Relaxed structures from a DFT study of interstitial Co in Ga3AlP4 (P-43m)

They can include metastable forms and reference structures, such as a clean host or a free molecule. Learned potentials proposed many of the starting structures, and made any amorphous part.

A periodic cell (Al6CoGa18P24, charge +1, atomic moments summing to 1.9 μB), relaxed in r2SCAN with forces of up to 0.21 eV/Å left:
49
Lattice="-5.4595 -5.4595 5.4595 -5.4595 5.4595 5.4595 -5.4595 0 -10.9189" pbc="T T T"
Ga -8.142 -0.058 -8.159
P -6.818 1.367 -6.831
Ga -8.185 -2.743 -5.468
Al -10.907 -0.002 -5.463
Al -5.461 -0.001 -5.467
Ga -8.178 2.723 -5.464
P -9.547 -4.097 -4.1
P -12.263 -1.355 -4.089
P -6.818 -1.372 -4.11
P -9.55 1.37 -4.104
Ga -8.239 -0.061 -2.774
Ga -5.476 2.719 -2.79
Ga -10.913 -2.742 -2.74
Ga -2.779 0.04 -2.682
Ga -10.923 2.719 -2.743
P -6.828 -4.088 -1.386
P -14.994 -1.356 -1.358
P -9.565 -1.38 -1.36
P -4.1 -1.377 -1.367
P -6.841 1.349 -1.415
P -12.285 1.364 -1.378
P -9.571 4.102 -1.389
Ga -8.177 -2.728 -0.014
Al -16.369 0.004 -0.005
Al -10.926 0.003 -0.015
Al -5.457 -0.005 -0.009
Ga -8.257 2.713 -0.04
Co -5.638 2.747 0.147
P -9.545 -4.093 1.344
P -12.286 -1.355 1.351
P -6.821 -1.363 1.356
P -9.562 1.353 1.363
P -4.047 1.353 1.37
P -6.854 4.141 1.385
Ga -5.446 -2.725 2.711
Ga -13.648 -0.002 2.719
Ga -8.173 0.002 2.707
Ga -10.922 2.729 2.717
Ga -5.415 2.704 2.785
P -6.802 -4.091 4.08
P -9.563 -1.378 4.111
P -4.095 -1.375 4.094
P -6.822 1.352 4.094
Al -10.911 0.054 5.447
Ga -8.121 -2.727 5.468
Ga -8.181 2.729 5.452
P -9.536 1.374 6.821
P -6.811 4.086 6.802
Ga -8.183 -0.001 8.18

A periodic cell (Al6CoGa18P24, charge +1, atomic moments summing to 1.9 μB), relaxed in r2SCAN with forces of up to 0.45 eV/Å left:
49
Lattice="-5.4595 -5.4595 5.4595 -5.4595 5.4595 5.4595 -5.4595 0 -10.9189" pbc="T T T"
P -6.913 1.317 -6.84
Ga -8.232 -2.747 -5.485
Al -5.497 -0.049 -5.486
Ga -8.294 2.705 -5.497
P -9.589 -4.132 -4.132
P -6.846 -1.408 -4.118
P -4.128 1.342 -4.084
P -9.613 1.353 -4.109
Ga -10.982 -2.782 -2.818
Ga -8.154 0.034 -2.827
Ga -2.71 -0.074 -2.742
Ga -10.969 2.706 -2.735
Ga -5.481 2.713 -2.7
P -4.124 -1.383 -1.386
P -9.526 -1.297 -1.415
P -12.337 1.346 -1.385
P -6.86 1.352 -1.377
P -9.587 4.073 -1.394
Co -10.669 -2.806 -0.323
Ga -8.13 -2.765 0.004
Al -10.957 0.021 -0.016
Al -5.489 -0.021 -0.028
Ga -8.237 2.706 -0.021
P -12.309 -1.41 1.318
P -4.129 1.346 1.334
P -6.843 4.054 1.32
P -6.83 -1.377 1.361
P -9.582 1.347 1.354
Ga -5.479 -2.761 2.713
Ga -2.797 -0.077 2.651
Ga -13.688 -0.02 2.709
Ga -8.212 -0.017 2.706
Ga -10.936 2.71 2.716
Ga -5.495 2.694 2.706
P -6.86 -4.112 4.067
P -9.575 -1.369 4.073
P -4.134 -1.388 4.081
P -12.3 1.331 4.062
P -6.852 1.339 4.074
P -4.144 4.081 4.053
Ga -8.23 -2.755 5.425
Al -10.939 -0.02 5.44
Al -5.497 -0.025 5.44
Ga -8.221 2.699 5.428
Al -5.502 5.432 5.423
P -6.876 -1.387 6.792
P -9.583 1.347 6.8
P -6.847 4.057 6.789
Ga -8.226 -0.02 8.162

A periodic cell (Al12CoGa36P48, charge -1), relaxed in r2SCAN with forces of up to 0.14 eV/Å left:
97
Lattice="5.4595 10.9189 5.4595 5.4595 5.4595 -10.9189 -5.4595 10.9189 -5.4595" pbc="T T T"
P 1.358 17.744 -15.018
Ga 2.727 16.379 -13.648
P 1.362 15.011 -12.288
Al 5.453 10.916 -10.922
Ga 2.724 13.632 -10.92
Al -0.007 16.376 -10.928
Al 5.464 16.382 -10.912
Ga 2.73 19.115 -10.919
Al 5.452 21.831 -10.92
P 4.093 9.56 -9.552
P 1.351 12.268 -9.569
P -1.365 15.01 -9.559
P 4.091 15.009 -9.569
P 1.351 17.748 -9.572
P 4.096 20.472 -9.556
P 6.821 17.75 -9.549
Ga -0.003 8.195 -8.176
Ga 5.454 8.192 -8.191
Ga 2.726 10.926 -8.195
Ga 0.004 13.633 -8.195
Ga 5.46 13.662 -8.185
Ga 2.714 16.375 -8.212
Ga 8.187 16.381 -8.19
Ga 0.006 19.113 -8.189
Ga 5.448 19.104 -8.181
Ga 2.736 21.836 -8.189
Ga 5.452 24.561 -8.19
P 4.066 17.696 -6.857
P 4.093 6.822 -6.831
P 1.373 9.563 -6.821
P 6.822 9.558 -6.831
P -1.368 12.273 -6.834
P 4.097 12.286 -6.825
P 1.357 15.013 -6.833
P 6.823 15.029 -6.821
P 9.552 17.741 -6.824
P 1.373 20.473 -6.825
P 6.853 20.489 -6.826
P 4.1 23.195 -6.822
Co 5.328 19.191 -5.699
Ga 2.733 8.19 -5.464
Al 0.001 10.919 -5.464
Al 5.463 10.922 -5.461
Ga -2.727 13.642 -5.465
Ga 2.737 13.663 -5.462
Ga 8.185 13.652 -5.467
Al 0.014 16.382 -5.458
Al 5.444 16.422 -5.481
Ga 2.759 19.101 -5.485
Ga 8.181 19.118 -5.47
Al 5.459 21.791 -5.476
Ga 2.731 24.562 -5.47
P 1.365 6.824 -4.101
P -1.367 9.557 -4.099
P 4.095 9.558 -4.099
P 1.363 12.291 -4.103
P 6.824 12.287 -4.098
P -1.365 15.016 -4.101
P 4.102 15.03 -4.102
P 9.553 15.016 -4.1
P 1.379 17.753 -4.104
P 6.798 17.778 -4.112
P 4.114 20.467 -4.084
Ga 2.728 21.82 -2.753
Ga 2.734 5.457 -2.733
Ga -0.002 8.185 -2.731
Ga 2.729 10.921 -2.735
Ga 0.001 13.65 -2.729
Ga 5.453 13.653 -2.737
Ga 2.731 16.379 -2.736
Ga 8.174 16.389 -2.75
Ga 0.006 19.099 -2.737
P 1.363 4.095 -1.369
P -1.37 6.816 -1.374
P 4.101 6.824 -1.366
P 1.363 9.557 -1.37
P -1.363 12.285 -1.364
P 4.096 12.28 -1.37
P 1.367 15.016 -1.366
P 6.824 15.014 -1.372
P -1.366 17.743 -1.37
P 4.094 17.737 -1.363
P 1.361 20.473 -1.372
Ga 2.732 8.189 -0.002
Al 5.463 10.91 -0.008
Ga 2.728 13.638 0.001
Al 5.461 16.371 -0.007
Ga 2.725 19.104 -0.006
P 1.358 6.829 1.359
P 4.094 9.555 1.363
P 6.821 12.282 1.352
P 4.096 15.011 1.354
P 1.356 17.743 1.356
Ga 2.728 5.462 2.724
Ga 5.454 13.641 2.725
Ga 2.719 16.364 2.715
Al 5.456 10.914 5.453

A periodic cell (Al6CoGa18P24, charge -1), relaxed in r2SCAN with forces of up to 0.19 eV/Å left:
49
Lattice="-5.4595 -5.4595 5.4595 -5.4595 5.4595 5.4595 -5.4595 0 -10.9189" pbc="T T T"
P -9.526 -1.362 -6.819
P -6.831 1.363 -6.827
Al -5.466 -0.014 -5.463
Ga -8.22 2.719 -5.479
Ga -8.181 -2.728 -5.449
P -9.564 -4.094 -4.099
P -12.292 -1.36 -4.07
P -6.82 -1.376 -4.082
P -9.573 1.343 -4.11
P -4.104 1.358 -4.103
Ga -10.928 -2.73 -2.732
Ga -8.202 -0.011 -2.734
Ga -2.745 -0.033 -2.741
Ga -10.93 2.718 -2.741
Ga -5.499 2.721 -2.746
P -9.568 -1.375 -1.374
P -4.12 -1.38 -1.364
P -6.83 1.336 -1.374
P -12.282 1.362 -1.353
P -9.564 4.073 -1.372
Ga -8.191 -2.75 -0.027
Al -10.919 -0.016 0.005
Al -5.481 -0.024 0.023
Ga -8.195 2.696 -0.008
P -12.314 -1.377 1.339
P -6.845 -1.395 1.327
P -6.836 4.079 1.341
P -1.369 -1.364 1.359
P -9.544 1.33 1.375
P -4.097 1.357 1.353
Ga -13.662 -0.016 2.721
Ga -2.729 0.004 2.721
Ga -10.918 2.695 2.732
Ga -5.467 2.727 2.71
Ga -5.442 -2.718 2.759
Ga -8.166 0.005 2.77
Co -7.833 -2.382 3.103
P -6.844 -4.142 4.081
P -9.606 -1.398 4.078
P -12.286 1.325 4.085
P -6.819 1.393 4.109
P -4.116 4.095 4.084
Al -5.48 -5.439 5.445
Al -5.484 -0.027 5.439
Ga -8.181 -2.718 5.484
Al -10.897 -0.025 5.452
Ga -8.208 2.731 5.467
P -9.569 1.363 6.833
Ga -8.2 0.006 8.198

A periodic cell (Al12CoGa36P48, charge -1), relaxed in r2SCAN:
97
Lattice="5.4595 10.9189 5.4595 5.4595 5.4595 -10.9189 -5.4595 10.9189 -5.4595" pbc="T T T"
P 1.361 17.742 -15.012
Ga 2.737 10.928 -13.628
Ga 0 13.644 -13.646
Ga 2.73 16.38 -13.638
P 4.102 12.29 -12.263
P 1.36 15.015 -12.279
P 4.09 17.734 -12.274
Ga 2.729 8.184 -10.915
Al 5.47 10.923 -10.904
Ga -2.721 13.656 -10.91
Ga 2.733 13.656 -10.909
Al 0.012 16.383 -10.905
Ga 2.74 19.113 -10.913
Al 5.458 27.291 -10.916
P 4.097 9.555 -9.554
P 1.363 12.284 -9.555
P 4.104 20.483 -9.552
P 6.832 12.291 -9.541
P -1.356 15.019 -9.545
P 4.098 15.021 -9.546
P 1.375 17.751 -9.544
Ga 2.745 5.468 -8.178
Ga 0.008 8.197 -8.178
Ga 5.466 8.195 -8.182
Ga -2.731 10.924 -8.188
Ga 2.736 10.92 -8.186
Ga 0.003 13.65 -8.182
Ga 5.462 13.654 -8.175
Ga 2.738 16.382 -8.17
Ga 0.003 19.112 -8.178
Ga 5.461 19.097 -8.194
Ga 2.722 21.84 -8.191
P 4.112 6.829 -6.814
P 1.372 9.563 -6.819
P 6.828 9.562 -6.818
P -1.362 12.282 -6.819
P 4.101 12.274 -6.827
P 1.36 15.015 -6.825
P 6.821 15.025 -6.812
P 4.111 17.737 -6.801
P 1.366 20.48 -6.815
P 6.824 20.473 -6.823
P 4.095 23.202 -6.817
Ga 2.735 8.187 -5.455
Ga -2.726 13.649 -5.454
Ga 2.737 13.647 -5.466
Ga 8.181 13.639 -5.455
Ga 2.727 19.099 -5.455
Al 5.459 21.832 -5.457
Ga -2.722 8.197 -5.448
Al 0.006 10.922 -5.449
Al 5.461 10.923 -5.446
Al 0.014 16.375 -5.443
Al 5.45 16.357 -5.414
P 1.363 6.823 -4.095
P 4.097 9.548 -4.097
P -1.363 9.563 -4.084
P 1.365 12.287 -4.09
P 6.809 12.297 -4.081
P -1.369 15.015 -4.098
P 4.083 15.003 -4.123
P 9.551 15.014 -4.091
P 1.38 17.733 -4.077
P 6.826 17.744 -4.084
P 4.095 20.475 -4.09
Ga 0.006 2.738 -2.717
Ga 2.734 5.463 -2.722
Ga 0.001 8.187 -2.722
Ga 2.737 10.909 -2.72
Ga -0.011 13.649 -2.72
Ga 5.487 13.673 -2.692
Ga -2.715 16.382 -2.718
Ga 2.766 16.398 -2.688
Ga 0.003 19.099 -2.729
Co 3.105 14.013 -2.342
P 1.371 4.101 -1.352
P 4.103 6.822 -1.352
P 1.359 9.549 -1.361
P 4.093 12.249 -1.363
P 1.329 15.007 -1.374
P 6.857 15.031 -1.353
P 1.368 20.475 -1.362
P -1.346 17.739 -1.346
P 4.114 17.773 -1.342
Ga 2.736 8.194 0.007
Al 0.01 10.922 0.005
Al 5.449 10.943 -0.005
Ga 2.761 13.677 0.032
Al 0.038 16.358 -0.003
Al 5.455 16.365 0
P 1.377 12.297 1.35
P 4.101 9.559 1.37
P 6.822 12.294 1.366
P 4.103 15.032 1.403
P 1.372 17.744 1.37
Ga 2.724 10.922 2.725
P 4.099 12.284 4.098

A periodic cell (Al12CoGa36P48, atomic moments summing to 1.1 μB), relaxed in r2SCAN with forces of up to 0.19 eV/Å left:
97
Lattice="5.4595 10.9189 5.4595 5.4595 5.4595 -10.9189 -5.4595 10.9189 -5.4595" pbc="T T T"
P 1.363 17.748 -15.013
Ga 2.73 16.382 -13.646
Ga 2.728 21.832 -13.647
P 1.363 15.016 -12.287
P 4.094 17.742 -12.278
Al 0.002 10.916 -10.917
Al 5.453 10.913 -10.918
Ga 2.729 13.648 -10.922
Al -0.006 16.376 -10.923
Ga 2.725 19.112 -10.92
Al 5.452 21.829 -10.909
P 4.088 9.554 -9.552
P 1.358 12.292 -9.558
P -1.373 15.019 -9.555
P 4.086 15.023 -9.557
P 1.356 17.745 -9.564
P 6.822 17.739 -9.554
P 4.093 20.467 -9.548
Ga 5.46 8.193 -8.182
Ga 2.708 10.911 -8.197
Ga -0.006 13.652 -8.191
Ga 5.461 13.656 -8.223
Ga 2.727 16.389 -8.192
Ga 5.458 19.099 -8.186
Ga 2.744 21.821 -8.161
Ga 8.186 21.837 -8.19
Ga 5.459 24.566 -8.189
P 4.089 6.822 -6.83
P 1.36 9.55 -6.826
P 6.822 9.565 -6.822
P -1.365 12.284 -6.825
P 4.089 12.286 -6.826
P 1.359 15.027 -6.837
P 6.833 15.009 -6.832
P 4.097 17.734 -6.823
P 1.362 20.463 -6.817
P 6.821 20.474 -6.826
P 4.103 23.206 -6.815
Al 0.003 5.457 -5.457
Ga -2.73 8.193 -5.456
Ga 2.737 8.192 -5.459
Al -5.454 10.919 -5.455
Al -0.004 10.914 -5.462
Al 5.472 10.942 -5.455
Ga -2.73 13.647 -5.459
Ga 8.225 13.631 -5.455
Ga 2.689 13.675 -5.452
Al 5.437 16.346 -5.462
Al -0.002 16.378 -5.459
Ga 2.734 19.097 -5.457
Ga 8.181 19.102 -5.458
Co 5.363 13.648 -5.437
P 1.365 6.828 -4.098
P -1.367 9.559 -4.091
P 4.099 9.567 -4.101
P 1.358 12.279 -4.098
P 6.846 12.284 -4.084
P -1.366 15.015 -4.097
P 4.064 15.034 -4.07
P 9.556 15.021 -4.094
P 1.363 17.739 -4.095
P 6.81 17.732 -4.109
P 4.093 20.474 -4.098
Ga 0.002 2.733 -2.729
Ga 2.728 5.464 -2.726
Ga 0 8.187 -2.73
Ga 5.457 8.193 -2.735
Ga 2.731 10.918 -2.737
Ga -0.005 13.643 -2.73
Ga 5.455 13.64 -2.705
Ga 2.708 16.388 -2.692
Ga 8.18 16.381 -2.738
Ga -0.002 19.106 -2.73
Ga 5.456 19.099 -2.736
Ga 2.728 21.838 -2.734
P 1.365 4.099 -1.363
P -1.365 6.823 -1.366
P 4.096 6.829 -1.363
P 1.365 9.557 -1.371
P 4.092 12.275 -1.366
P 1.35 15.006 -1.355
P 6.823 15.018 -1.37
P -1.36 17.732 -1.371
P 4.098 17.746 -1.354
P 1.363 20.476 -1.367
Ga 2.726 8.189 -0.001
Al 0.002 10.915 -0.002
Al 5.46 10.913 -0.002
Ga 2.731 13.643 -0.002
Ga 8.187 13.65 -0.003
P 1.364 6.817 1.361
P 4.093 9.553 1.363
P 6.818 12.286 1.359
P 4.092 15.014 1.362
P 1.36 17.744 1.359
Ga 2.75 10.933 2.727
P 4.104 12.289 4.103

A periodic cell (Al12CoGa36P48, atomic moments summing to 1 μB), relaxed in r2SCAN:
97
Lattice="5.4595 10.9189 5.4595 5.4595 5.4595 -10.9189 -5.4595 10.9189 -5.4595" pbc="T T T"
Ga 2.728 10.927 -13.642
Ga 0.006 13.655 -13.639
P 1.375 15.02 -12.277
P 4.097 17.747 -12.278
P 4.093 23.199 -12.28
Al 5.456 10.923 -10.913
Ga 2.733 13.645 -10.912
Al 0.003 16.376 -10.916
Ga 2.725 19.11 -10.917
Al 5.459 21.843 -10.908
P 4.092 9.542 -9.568
P 1.35 12.282 -9.565
P -1.37 15.017 -9.558
P 1.364 17.745 -9.555
P 4.093 20.476 -9.553
P 6.816 12.293 -9.547
P 4.095 15.019 -9.55
P 6.82 23.21 -9.55
Ga 0.001 8.195 -8.183
Ga 5.46 8.187 -8.191
Ga -2.732 10.921 -8.188
Ga 2.727 10.911 -8.22
Ga 8.181 10.919 -8.186
Ga -0.006 13.645 -8.194
Ga 5.494 13.691 -8.177
Ga 2.729 16.38 -8.189
Ga 0.019 19.109 -8.166
Ga 5.456 19.104 -8.191
Ga 2.734 21.845 -8.19
P 4.104 12.276 -6.88
P 4.104 6.81 -6.838
P 1.377 9.563 -6.805
P 6.819 9.552 -6.825
P -1.368 12.283 -6.832
P 1.36 15.012 -6.833
P 6.843 15.03 -6.802
P 4.094 17.743 -6.82
P 1.37 20.488 -6.817
P 6.819 20.473 -6.829
P 4.098 23.206 -6.825
Ga 2.733 8.141 -5.463
Al -5.457 10.915 -5.46
Al -0.023 10.922 -5.459
Al 5.47 10.919 -5.457
Ga -2.723 13.645 -5.456
Ga 2.733 13.685 -5.457
Al 0 16.372 -5.456
Ga 2.731 19.109 -5.457
Ga 8.184 19.102 -5.466
Al 5.452 21.832 -5.465
Ga 8.2 13.643 -5.449
Al 5.458 16.385 -5.45
Co 3.039 11.271 -5.091
P 1.348 6.809 -4.095
P -1.378 9.548 -4.098
P 4.077 9.511 -4.097
P -4.095 12.284 -4.099
P 1.294 12.285 -4.078
P 6.825 12.284 -4.096
P -1.366 15.018 -4.09
P 4.093 15.025 -4.088
P 9.56 15.014 -4.092
P 1.361 17.745 -4.099
P 6.82 17.748 -4.092
P 4.092 20.474 -4.093
Ga 0.007 2.737 -2.719
Ga 2.729 5.46 -2.728
Ga 0 8.192 -2.735
Ga -2.725 10.924 -2.73
Ga 5.457 13.643 -2.732
Ga -0.001 13.681 -2.691
Ga 2.731 16.39 -2.725
Ga 8.191 16.375 -2.735
Ga -0.006 19.104 -2.729
Ga 2.759 10.951 -2.649
P 1.37 4.104 -1.352
P -1.361 6.831 -1.362
P 4.097 6.823 -1.361
P 1.367 9.555 -1.368
P 6.822 15.017 -1.372
P 4.098 17.745 -1.361
P 1.36 20.472 -1.371
P 4.114 12.307 -1.323
P 1.377 15.031 -1.346
Ga 2.728 8.189 -0.001
Al 0.002 10.915 -0.005
Al 5.467 10.922 0.018
Ga 8.186 13.648 -0.003
Ga 2.732 13.658 0.023
Al 5.452 16.366 0
Ga 2.724 19.104 -0.003
P 4.091 9.556 1.365
P 1.36 12.282 1.362
P 6.826 12.291 1.372
P 4.093 15.02 1.381
Ga 2.735 10.926 2.731
P 4.102 12.286 4.096

A periodic cell (Al6CoGa18P24, atomic moments summing to 1.1 μB), relaxed in r2SCAN with forces of up to 0.22 eV/Å left:
49
Lattice="-5.4595 -5.4595 5.4595 -5.4595 5.4595 5.4595 -5.4595 0 -10.9189" pbc="T T T"
Al -5.47 0.01 -10.9
P -9.539 -1.362 -6.824
P -6.816 1.355 -6.831
Al -10.907 -0.004 -5.462
Al -5.446 0.015 -5.456
Ga -8.179 2.695 -5.461
Ga -8.155 -2.668 -5.427
P -9.618 -4.059 -4.09
P -6.794 -1.337 -4.071
P -9.551 1.358 -4.089
P -12.28 4.08 -4.094
Ga -10.925 -2.693 -2.691
Ga -5.442 -2.722 -2.721
Ga -8.176 0.014 -2.721
Ga -2.723 0 -2.732
Ga -10.886 2.75 -2.729
P -6.814 -4.08 -1.362
P -4.081 -1.356 -1.355
P -9.537 -1.348 -1.351
P -12.287 1.372 -1.398
P -6.809 1.377 -1.357
P -14.981 -1.326 -1.345
P -9.535 4.1 -1.348
Ga -8.175 -2.716 0.009
Al -10.914 0.008 0.011
Al -5.445 0.01 0.009
Ga -8.173 2.733 0.011
Co -13.437 0.311 0.307
P -9.538 -4.083 1.365
P -12.266 -1.42 1.365
P -6.807 -1.357 1.372
P -9.549 1.372 1.37
P -4.082 1.374 1.371
P -6.812 4.103 1.367
Ga -5.448 -2.729 2.737
Ga -8.167 0.017 2.726
Ga -2.721 -0.008 2.722
Ga -5.44 2.747 2.743
Ga -10.865 -2.725 2.771
Ga -13.624 0.005 2.758
P -6.82 -4.098 4.084
P -9.523 -1.338 4.109
P -6.807 1.372 4.1
Ga -8.173 -2.741 5.458
Al -10.917 0.01 5.459
Ga -8.183 2.723 5.461
P -6.809 -1.375 6.809
P -9.559 1.37 6.818
Ga -8.167 0.007 8.147

A periodic cell (Al12CoGa36P48, atomic moments summing to 1.1 μB), relaxed in r2SCAN with forces of up to 0.12 eV/Å left:
97
Lattice="5.4595 10.9189 5.4595 5.4595 5.4595 -10.9189 -5.4595 10.9189 -5.4595" pbc="T T T"
P 1.285 17.753 -14.979
Ga 0 13.654 -13.653
Ga 2.729 10.918 -13.646
Ga 2.752 16.412 -13.578
P 4.095 12.28 -12.276
P 1.367 15.015 -12.286
P 4.111 17.764 -12.249
Al 5.441 5.473 -10.912
Ga 2.735 8.185 -10.915
Al -0.005 10.923 -10.913
Al 5.46 10.91 -10.913
Ga -2.728 13.644 -10.913
Ga 2.725 13.649 -10.918
Al 0.002 16.375 -10.923
Al 5.463 16.38 -10.902
Ga 2.732 19.115 -10.9
Al 5.452 21.827 -10.918
P 6.82 12.286 -9.557
P 4.089 15.016 -9.552
P 1.36 17.742 -9.558
P 6.808 23.188 -9.552
P 4.091 9.559 -9.546
P 1.353 12.294 -9.545
P -1.367 15.018 -9.55
P 6.823 17.749 -9.547
P 4.093 20.479 -9.54
Ga 2.733 5.464 -8.19
Ga 2.72 10.921 -8.184
Ga 5.452 13.645 -8.188
Ga 0.033 13.696 -8.177
Ga 2.734 16.387 -8.188
Ga 8.188 16.382 -8.188
Ga 5.464 19.114 -8.179
Ga 2.727 21.844 -8.184
Ga 5.451 8.227 -8.138
P -1.352 12.273 -6.88
P 4.093 6.828 -6.815
P 1.358 9.552 -6.825
P 6.836 9.576 -6.8
P 4.091 12.281 -6.819
P 1.382 15.034 -6.8
P 6.82 15.013 -6.831
P 4.1 17.745 -6.823
P 1.36 20.472 -6.829
P 6.827 20.481 -6.812
P 4.098 23.209 -6.824
Al 0.004 5.456 -5.455
Ga 2.723 8.192 -5.455
Al -0.004 10.912 -5.459
Ga 8.185 13.646 -5.462
Ga -2.737 13.671 -5.458
Al 5.46 16.373 -5.46
Ga 2.723 19.099 -5.465
Al 5.457 10.928 -5.445
Ga 2.735 13.642 -5.448
Al -0.006 16.384 -5.447
Co -2.511 11.231 -5.139
P 1.362 6.828 -4.093
P -1.379 9.518 -4.091
P 4.091 9.557 -4.093
P 1.355 12.281 -4.1
P 6.82 12.293 -4.089
P -1.371 15.015 -4.092
P 4.096 15.014 -4.092
P 9.542 15.009 -4.099
P 1.359 17.749 -4.089
P 6.821 17.743 -4.099
P 4.092 20.459 -4.109
Ga 2.733 21.835 -2.763
Ga 2.727 5.461 -2.729
Ga 0.016 8.188 -2.701
Ga 5.455 8.185 -2.731
Ga 2.729 10.926 -2.731
Ga -0.004 13.643 -2.732
Ga 5.463 13.655 -2.721
Ga 2.73 16.377 -2.733
Ga 0.005 19.121 -2.716
Ga 5.46 19.106 -2.731
P 1.359 4.092 -1.373
P 4.092 6.824 -1.36
P 1.369 9.568 -1.355
P 4.095 12.287 -1.366
P 1.361 15.017 -1.372
P 6.833 15.018 -1.359
P -1.361 17.745 -1.362
P 4.106 17.73 -1.376
P 1.391 20.49 -1.329
Ga 2.731 8.19 0.004
Al 5.451 10.913 -0.006
Ga 2.723 13.647 -0.004
Ga 2.743 19.057 0.007
P 4.093 9.556 1.369
P 6.809 12.281 1.355
P 4.088 15.016 1.359
Ga 2.73 5.469 2.731
Ga 5.452 13.646 2.725
P 4.093 12.285 4.088

A periodic cell (Al6CoGa18P24, charge +1, atomic moments summing to 1.9 μB), relaxed in r2SCAN with forces of up to 0.12 eV/Å left:
49
Lattice="-5.4595 -5.4595 5.4595 -5.4595 5.4595 5.4595 -5.4595 0 -10.9189" pbc="T T T"
P -6.804 -1.338 -9.557
P -6.817 1.395 -6.838
Ga -8.259 -2.632 -5.558
Al -5.459 0.035 -5.468
Ga -8.191 2.769 -5.488
P -9.527 -4.072 -4.111
P -6.814 -1.359 -4.114
P -9.542 1.392 -4.115
Ga -10.913 -2.711 -2.754
Ga -8.167 0.033 -2.759
Ga -2.699 0.041 -2.754
Ga -5.368 -2.632 -2.674
Ga -10.912 2.741 -2.746
P -6.807 -4.07 -1.399
P -9.505 -1.371 -1.426
P -12.279 1.378 -1.359
P -6.814 1.398 -1.387
P -4.044 -1.295 -1.338
P -9.579 4.084 -1.341
Al -10.845 -0.038 -0.083
Ga -8.181 -2.717 -0.022
Al -16.354 0.01 -0.02
Al -5.46 0.048 0.001
Ga -8.173 2.746 -0.004
P -12.27 -1.314 1.337
P -6.828 -1.344 1.333
P -9.567 1.379 1.347
P -4.079 1.414 1.34
P -6.814 4.116 1.349
P -9.549 -4.067 1.353
Co -12.296 1.407 1.353
Ga -10.904 -2.688 2.717
Ga -5.465 -2.709 2.693
Ga -8.196 -0.003 2.718
Ga -2.715 0.048 2.693
Ga -5.464 2.739 2.719
Ga -13.704 -0.052 2.782
P -4.127 -1.293 4.037
P -6.794 -4.074 4.082
P -9.543 -1.35 4.088
P -6.84 1.389 4.072
Ga -8.161 -2.706 5.436
Al -10.908 0.009 5.436
Al -5.474 0.043 5.45
Ga -8.167 2.75 5.467
P -6.814 -1.338 6.815
P -9.553 1.385 6.804
Ga -8.197 0.01 8.176
P -9.555 -1.349 9.526

A periodic cell (Al6CoGa18P24, charge +2, net moment 3 μB), relaxed in HSE06:
49
Lattice="-5.4595 -5.4595 5.4595 -5.4595 5.4595 5.4595 -5.4595 0 -10.9189" pbc="T T T"
P -6.836 1.325 -6.842
Ga -8.2 -2.65 -5.473
Al -5.464 -0.008 -5.461
Ga -8.205 2.635 -5.469
P -9.586 -4.1 -4.101
P -6.809 -1.375 -4.101
P -9.57 1.319 -4.099
P -4.09 1.351 -4.127
Ga -10.869 2.763 -2.792
Ga -10.993 -2.702 -2.698
Ga -8.173 -0.017 -2.742
Ga -2.752 -0.019 -2.742
Ga -5.39 2.661 -2.692
P -9.533 -1.399 -1.399
P -4.107 -1.372 -1.375
P -12.266 1.354 -1.384
P -6.834 1.356 -1.379
P -9.567 4.074 -1.354
Ga -8.178 -2.744 -0.009
Co -13.664 -0.015 -0.002
Al -10.822 -0.012 -0.021
Al -5.47 -0.015 -0.017
Al -0.119 -0.018 -0.02
Ga -8.179 2.715 -0.006
P -6.829 -1.373 1.345
P -4.103 1.353 1.345
P -12.263 -1.379 1.353
P -1.407 -1.393 1.371
P -9.539 1.362 1.361
P -6.838 4.102 1.35
Ga -5.487 -2.741 2.71
Ga -8.182 -0.017 2.71
Ga -2.766 -0.013 2.715
Ga -10.907 2.718 2.718
Ga -5.538 2.662 2.656
Ga -13.641 -0.014 2.809
P -6.859 -4.094 4.066
P -9.556 -1.355 4.079
P -4.128 -1.373 4.071
P -12.267 1.366 4.087
P -6.843 1.355 4.095
P -4.14 4.083 4.082
Ga -8.219 -2.744 5.434
Al -10.927 -0.018 5.446
Al -5.479 -0.01 5.434
Ga -8.217 2.717 5.438
P -6.836 -1.387 6.787
P -9.585 1.365 6.804
Ga -8.205 -0.005 8.087

A periodic cell (Al6CoGa18P24, charge +1, net moment 2 μB), relaxed in HSE06:
49
Lattice="-5.4595 -5.4595 5.4595 -5.4595 5.4595 5.4595 -5.4595 0 -10.9189" pbc="T T T"
P -9.564 -1.332 -6.802
P -6.821 1.377 -6.811
Ga -8.214 -2.717 -5.452
Ga -8.216 2.745 -5.462
Al -5.548 -0.045 -5.379
P -9.58 -4.07 -4.065
P -9.572 1.394 -4.08
P -6.886 -1.381 -4.04
Ga -11.031 -2.624 -2.802
Ga -5.47 -2.711 -2.711
Ga -8.215 0.034 -2.709
Ga -2.733 0.011 -2.729
Ga -10.947 2.768 -2.731
Co -9.568 -4.053 -1.376
P -6.861 -4.07 -1.354
P -9.573 -1.36 -1.357
P -4.113 -1.334 -1.36
P -12.295 1.392 -1.357
P -6.845 1.396 -1.353
P -9.582 4.145 -1.35
Al -10.925 0.034 -0.004
Al -5.456 0.048 0
Al -0.026 0.018 0.02
Ga -8.201 2.769 0.016
Ga -8.126 -2.626 0.095
P -9.57 -4.082 1.349
P -12.257 -1.382 1.327
P -6.792 -1.287 1.421
P -1.39 -1.344 1.365
P -9.573 1.394 1.368
P -4.102 1.394 1.381
P -6.834 4.111 1.379
Ga -10.926 -2.718 2.74
Ga -13.593 -0.058 2.664
Ga -2.739 0.011 2.73
Ga -5.47 2.753 2.744
Ga -5.461 -2.712 2.762
Ga -8.219 0.045 2.755
P -6.84 -4.075 4.105
P -9.585 -1.333 4.1
P -6.845 1.403 4.103
Ga -8.224 -2.714 5.447
Al -10.953 0.018 5.475
Al -5.471 0.05 5.454
Ga -8.217 2.754 5.466
P -6.895 -1.284 6.785
P -9.59 1.394 6.823
Ga -8.233 0.05 8.208
P -9.574 -1.334 9.57
